First-principles data

According to HSE06, Ca4Sn2S3O5 (Pm, monoclinic) (-0.5% biaxial strain in the (001) plane) has a calculated smallest direct gap of 1.915 eV, an energy relative to the unstrained cell of 0.512 meV/atom and a mean in-plane stress, positive in tension of -0.794 GPa.